First-principles data

Calculations on a Zn atom occupying a Ge lattice site in ScAlGe in I4/mmm (sublattice concentration 1/10) with BEEF-vdW yield a mean density of states in a window of roughly ±0.4 eV centred on E_F of 0.401 states/eV per atom.
With r2SCAN+D3(BJ), we obtain for a neutral vacant Te site (next to 3 Zr) in Hf₄ZrS₈Te₂ in P3m1 (45 atoms per supercell) a mean density of states in a window of roughly ±0.4 eV centred on E_F of 0.283 states/eV per atom.
With r2SCAN-L, we obtain for HfTa3C4 in Cmmm a mean density of states in a window of roughly ±0.4 eV centred on E_F of 0.294 states/eV per atom.
Calculations on K₃Pt₂O₄ in Cmcm with HSE06 yield a mean density of states in a window of roughly ±0.4 eV centred on E_F of 0.248 states/eV per atom.
With r2SCAN+D3(BJ), we obtain for a Br atom occupying a Se lattice site (site 5 of 5) in Ta₂Pt₂Se₅Te₃ in P3m1 (sublattice concentration 1/20) a mean density of states in a window of roughly ±0.4 eV centred on E_F of 0.402 states/eV per atom.
With rev-vdW-DF2, we obtain for neutral interstitial Se in Pt₅Se₇Te₃ in Cm (45 atoms per supercell) a mean density of states in a window of roughly ±0.4 eV centred on E_F of 0.321 states/eV per atom.
Calculations on TaNb₈ in I4/mmm with PBEsol yield a mean density of states in a window of roughly ±0.4 eV centred on E_F of 1.386 states/eV per atom.
Calculations on Si substituting for Ge in Mg2YCu2Ge2 in R-3m (1 in 14) with HISS yield a mean density of states in a window of roughly ±0.4 eV centred on E_F of 0.157 states/eV per atom.
With OFR2, we obtain for neutral C in an interstitial position in NbIr₇ in Fm3̄m (32 atoms per supercell) a mean density of states in a window of roughly ±0.4 eV centred on E_F of 0.736 states/eV per atom.
Calculations on a Sb atom occupying a Ge lattice site in GeSi₇ in R3̄m (+0.8% (0001) biaxial strain ({111} of the parent cubic lattice), 1 out of 4 replaced) with HSE12 yield a mean density of states in a window of roughly ±0.4 eV centred on E_F of 0.344 states/eV per atom.
With r²SCAN, we obtain for Zr₆RhSn in Pm3̄ a mean density of states in a window of roughly ±0.4 eV centred on E_F of 1.087 states/eV per atom.
With PBEsol, we obtain for Cu₃NiSe₄ in P4̄3m a mean density of states in a window of roughly ±0.4 eV centred on E_F of 0.806 states/eV per atom, an isotropic shear modulus μ (Hill approximation) of 13.30 GPa, a Hill-averaged Young's modulus of 34.60 GPa, a second-order elastic constant C11 of 49.18 GPa, a second-order elastic constant C12 of 18.87 GPa and a second-order elastic constant C44 of 12.19 GPa.